Simulation summary

compound	functional	nearest surface Pt distance from adsorbate N [Å]	C-H bond length of the adsorbed species [Å]	C-N bond length of the adsorbed species [Å]	nitrogen–nitrogen bond length in the adsorbate [Å]	N-H bond length of the adsorbed species [Å]
CH3NNH/Pt(111)	rev-vdW-DF2	1.99	1.10	1.46	1.28	1.03